Computed values

Ir(111), with a quarter layer of O in fcc hollows (2×2), surface Ir atom (bonded to 9 Ir, and to S of the adsorbate; 1.2 Å below the adsorbate-free surface's top heavy atom) beside intact adsorbed H2S, coverage 0.98 per nm² | r2SCAN on r2SCAN+rVV10 geometries | ground-state partial charge on Ir from Bader analysis -0.01 e | Bader atomic charge q(Ir) in the core-hole final state, hole charge counted -0.16 e